Q: What does r²SCAN+rVV10 give for SiMe3Cl adsorbed on bare monoclinic HfO2(-111) (coverage 0.76 per nm², intact) (remark: at best metastable, as a reacted form is lower in r2SCAN+rVV10)?
A: The shortest bond from adsorbate Cl to surface Hf is 2.95 Å, the largest change in Si–Cl bond distance upon adsorption is 0.047 Å and the largest change in Si–C bond distance upon adsorption is -0.012 Å.